Simulation summary

With r2SCAN shifted to the HSE06 gap, we obtain for rhombohedral Na3U3NpN8 (R-3m, #166) a long-wavelength index of refraction of 2.43, an ε_∞ of 5.89, an index of refraction n for 589 nm light of 2.56, a long-wavelength birefringence of 0.544, a refractive-index anisotropy at 589 nm of 0.631 and a direct-transition absorption onset at α = 1 × 10⁴ cm⁻¹ of 2.56 eV.
With r2SCAN+rVV10 shifted to the HSE06 gap, we obtain for orthorhombic Cs6Po2Se (Immm, #71) a long-wavelength index of refraction of 1.96, an ε_∞ of 3.83, an index of refraction n for 589 nm light of 2.11, a long-wavelength birefringence of 0.005, a refractive-index anisotropy at 589 nm of 0.004 and a direct-transition absorption onset at α = 1 × 10⁴ cm⁻¹ of 2.74 eV.
Calculations on monoclinic K3PdIn2O6 (C2/m, #12) with r2SCAN shifted to the HSE06 gap yield a long-wavelength index of refraction of 2.03, an ε_∞ of 4.14, an index of refraction n for 589 nm light of 2.13, a long-wavelength birefringence of 0.171, a refractive-index anisotropy at 589 nm of 0.214 and a direct-transition absorption onset at α = 1 × 10⁴ cm⁻¹ of 2.61 eV.
Calculations on C16H28Mg3N2O24 (P-1) with r2SCAN+rVV10 shifted to the HSE06 gap yield a long-wavelength index of refraction of 1.65, an ε_∞ of 2.73, an index of refraction n for 589 nm light of 1.68, a long-wavelength birefringence of 0.283, a refractive-index anisotropy at 589 nm of 0.315 and an Abbe no. of 29.
Calculations on Tc4Si7 (P-4c2) with r2SCAN shifted to the HSE06 gap yield a long-wavelength index of refraction of 4.25, an ε_∞ of 18.1, an index of refraction n for 589 nm light of 5.81, a long-wavelength birefringence of 0.340, a refractive-index anisotropy at 589 nm of 0.494 and a direct-transition absorption onset at α = 1 × 10⁴ cm⁻¹ of 1.87 eV.
Calculations on rhombohedral Rb2NpW3O12 (R-3m, #166) with r2SCAN shifted to the HSE06 gap yield a long-wavelength index of refraction of 2.15, an ε_∞ of 4.62, an index of refraction n for 589 nm light of 2.31, a long-wavelength birefringence of 0.146, a refractive-index anisotropy at 589 nm of 0.242 and a direct-transition absorption onset at α = 1 × 10⁴ cm⁻¹ of 2.49 eV.
With r2SCAN+rVV10 shifted to the HSE06 gap, we obtain for triclinic RbSiSe3 (P-1, #2) a long-wavelength index of refraction of 2.38, an ε_∞ of 5.66, an index of refraction n for 589 nm light of 2.65, a long-wavelength birefringence of 0.541, a refractive-index anisotropy at 589 nm of 0.931 and a direct-transition absorption onset at α = 1 × 10⁴ cm⁻¹ of 2.55 eV.
With r2SCAN shifted to the HSE06 gap, we obtain for triclinic Hg2F5 (P-1, #2) a long-wavelength index of refraction of 2.26, an ε_∞ of 5.10, an index of refraction n for 589 nm light of 2.34, a long-wavelength birefringence of 0.806, a refractive-index anisotropy at 589 nm of 1.812 and a direct-transition absorption onset at α = 1 × 10⁴ cm⁻¹ of 1.68 eV.
With r2SCAN+U+rVV10 shifted to the HSE06 gap, we obtain for hexagonal CsMnI3 (P6_3/mmc, #194) a long-wavelength index of refraction of 2.00, an ε_∞ of 4.01, an index of refraction n for 589 nm light of 2.07, a long-wavelength birefringence of 0.010, a refractive-index anisotropy at 589 nm of 0.009 and an Abbe no. of 20.
Calculations on triclinic LiGeSe2 (P-1, #2) with r2SCAN shifted to the HSE06 gap yield a long-wavelength index of refraction of 2.50, an ε_∞ of 6.24, an index of refraction n for 589 nm light of 2.75, a long-wavelength birefringence of 0.160, a refractive-index anisotropy at 589 nm of 0.125 and a direct-transition absorption onset at α = 1 × 10⁴ cm⁻¹ of 2.38 eV.
With r2SCAN+rVV10 shifted to the HSE06 gap, we obtain for Cs2MgPu2S6 (C2/m) a long-wavelength index of refraction of 2.27, an ε_∞ of 5.15, an index of refraction n for 589 nm light of 2.62, a long-wavelength birefringence of 0.341, a refractive-index anisotropy at 589 nm of 0.959 and a direct-transition absorption onset at α = 1 × 10⁴ cm⁻¹ of 1.98 eV.
With r2SCAN shifted to the HSE06 gap, we obtain for triclinic CuGeF6 (P-1, #2) a long-wavelength index of refraction of 1.46, an ε_∞ of 2.14, an index of refraction n for 589 nm light of 1.47, a long-wavelength birefringence of 0.037, a refractive-index anisotropy at 589 nm of 0.040 and an Abbe no. of 80.
Calculations on C16H38Br2N2O2 (P-1) with r2SCAN+rVV10 shifted to the HSE06 gap yield a long-wavelength index of refraction of 1.62, an ε_∞ of 2.62, an index of refraction n for 589 nm light of 1.64, a long-wavelength birefringence of 0.017, a refractive-index anisotropy at 589 nm of 0.018 and an Abbe no. of 56.
Calculations on hexagonal LaAmCl6 (P-6, #174) with r2SCAN+rVV10 shifted to the HSE06 gap yield a long-wavelength index of refraction of 1.89, an ε_∞ of 3.57, an index of refraction n for 589 nm light of 1.94, a long-wavelength birefringence of 0.076, a refractive-index anisotropy at 589 nm of 0.116 and an Abbe no. of 15.
Calculations on tetragonal BaNdCuO2(BO3) (P4bm, #100) with r2SCAN shifted to the HSE06 gap yield a long-wavelength index of refraction of 2.03, an ε_∞ of 4.11, an index of refraction n for 589 nm light of 2.11, a long-wavelength birefringence of 0.257, a refractive-index anisotropy at 589 nm of 0.350 and an Abbe no. of 14.
Calculations on monoclinic SnGeCl4 (C2/m, #12) with r2SCAN+rVV10 shifted to the HSE06 gap yield a long-wavelength index of refraction of 2.17, an ε_∞ of 4.71, an index of refraction n for 589 nm light of 2.27, a long-wavelength birefringence of 0.112, a refractive-index anisotropy at 589 nm of 0.120 and an Abbe no. of 17.
Calculations on trigonal Cs2WF6 (P-3m1, #164) with r2SCAN+U shifted to the HSE06 gap yield a long-wavelength index of refraction of 1.59, an ε_∞ of 2.52, an index of refraction n for 589 nm light of 1.61, a long-wavelength birefringence of 0.023, a refractive-index anisotropy at 589 nm of 0.032 and a direct-transition absorption onset at α = 1 × 10⁴ cm⁻¹ of 5.97 eV.
With r2SCAN+U shifted to the HSE06 gap, we obtain for rhombohedral Ca3Fe2W2O12 (R3m, #160) a long-wavelength index of refraction of 2.19, an ε_∞ of 4.79, an index of refraction n for 589 nm light of 2.29, a long-wavelength birefringence of 0.038, a refractive-index anisotropy at 589 nm of 0.049 and an Abbe no. of 15.
With r2SCAN+rVV10 shifted to the HSE06 gap, we obtain for triclinic C13H9BrN2 (P-1, #2) a long-wavelength index of refraction of 2.03, an ε_∞ of 4.14, an index of refraction n for 589 nm light of 2.44, a long-wavelength birefringence of 0.915, a refractive-index anisotropy at 589 nm of 1.732 and a direct-transition absorption onset at α = 1 × 10⁴ cm⁻¹ of 2.31 eV.
With r2SCAN+rVV10 shifted to the HSE06 gap, we obtain for MoO2ICl (Cc) a long-wavelength index of refraction of 3.27, an ε_∞ of 10.7, an index of refraction n for 589 nm light of 2.09, a long-wavelength birefringence of 1.687, a refractive-index anisotropy at 589 nm of 1.742 and a direct-transition absorption onset at α = 1 × 10⁴ cm⁻¹ of 1.22 eV.
With r2SCAN+rVV10 shifted to the HSE06 gap, we obtain for monoclinic SrAgCrTe3 (P2_1/m, #11) a long-wavelength index of refraction of 3.43, an ε_∞ of 11.8, an index of refraction n for 589 nm light of 3.33, a long-wavelength birefringence of 0.245, a refractive-index anisotropy at 589 nm of 0.529 and a direct-transition absorption onset at α = 1 × 10⁴ cm⁻¹ of 0.87 eV.
With r2SCAN+rVV10 shifted to the HSE06 gap, we obtain for tetragonal C4H12AuN (P4/nmm, #129) a long-wavelength index of refraction of 1.95, an ε_∞ of 3.80, an index of refraction n for 589 nm light of 2.04, a long-wavelength birefringence of 0.015, a refractive-index anisotropy at 589 nm of 0.026 and an Abbe no. of 13.
Calculations on NaI·H2O (Pmma) with r2SCAN+rVV10 shifted to the HSE06 gap yield a long-wavelength index of refraction of 1.71, an ε_∞ of 2.94, an index of refraction n for 589 nm light of 1.75, a long-wavelength birefringence of 0.059, a refractive-index anisotropy at 589 nm of 0.064 and an Abbe no. of 29.
With r2SCAN shifted to the HSE06 gap, we obtain for trigonal Cs3AmSb2O6 (P-3m1, #164) a long-wavelength index of refraction of 1.84, an ε_∞ of 3.39, an index of refraction n for 589 nm light of 1.89, a long-wavelength birefringence of 0.077, a refractive-index anisotropy at 589 nm of 0.097 and an Abbe no. of 19.
With r2SCAN+U shifted to the HSE06 gap, we obtain for Mn2SnF8 (C2/m) a long-wavelength index of refraction of 1.52, an ε_∞ of 2.32, an index of refraction n for 589 nm light of 1.54, a long-wavelength birefringence of 0.025, a refractive-index anisotropy at 589 nm of 0.027 and an Abbe no. of 54.
With r2SCAN+rVV10 shifted to the HSE06 gap, we obtain for C20H17NO (P-1) a long-wavelength index of refraction of 1.82, an ε_∞ of 3.32, an index of refraction n for 589 nm light of 1.88, a long-wavelength birefringence of 0.304, a refractive-index anisotropy at 589 nm of 0.346 and an Abbe no. of 18.
With r2SCAN+rVV10 shifted to the HSE06 gap, we obtain for tetragonal ZnInAlSe4 (I-4, #82) a long-wavelength index of refraction of 2.52, an ε_∞ of 6.34, an index of refraction n for 589 nm light of 2.71, a long-wavelength birefringence of 0.040, a refractive-index anisotropy at 589 nm of 0.064 and a direct-transition absorption onset at α = 1 × 10⁴ cm⁻¹ of 2.59 eV.
Calculations on monoclinic V3SBr4Cl3 (Cm, #8) with r2SCAN+U+rVV10 shifted to the HSE06 gap yield a long-wavelength index of refraction of 2.18, an ε_∞ of 4.77, an index of refraction n for 589 nm light of 2.36, a long-wavelength birefringence of 0.241, a refractive-index anisotropy at 589 nm of 0.421 and a direct-transition absorption onset at α = 1 × 10⁴ cm⁻¹ of 2.40 eV.
Calculations on monoclinic Ba7In2Se6F8 (C2/m, #12) with r2SCAN shifted to the HSE06 gap yield a long-wavelength index of refraction of 2.12, an ε_∞ of 4.47, an index of refraction n for 589 nm light of 2.28, a long-wavelength birefringence of 0.041, a refractive-index anisotropy at 589 nm of 0.101 and a direct-transition absorption onset at α = 1 × 10⁴ cm⁻¹ of 2.22 eV.
With r2SCAN+rVV10 shifted to the HSE06 gap, we obtain for monoclinic KCeSiS4 (P2_1, #4) a long-wavelength index of refraction of 2.00, an ε_∞ of 4.00, an index of refraction n for 589 nm light of 2.04, a long-wavelength birefringence of 0.069, a refractive-index anisotropy at 589 nm of 0.078 and an Abbe no. of 33.
Calculations on orthorhombic K2IrCl5·H2O (Pnma, #62) with r2SCAN shifted to the HSE06 gap yield a long-wavelength index of refraction of 1.75, an ε_∞ of 3.06, an index of refraction n for 589 nm light of 1.78, a long-wavelength birefringence of 0.061, a refractive-index anisotropy at 589 nm of 0.067 and an Abbe no. of 34.
With r2SCAN shifted to the HSE06 gap + SOC, we obtain for monoclinic LiCaNpO5 (C2/c, #15) a long-wavelength index of refraction of 2.01, an ε_∞ of 4.05, an index of refraction n for 589 nm light of 2.09, a long-wavelength birefringence of 0.073, a refractive-index anisotropy at 589 nm of 0.045 and a direct-transition absorption onset at α = 1 × 10⁴ cm⁻¹ of 2.88 eV.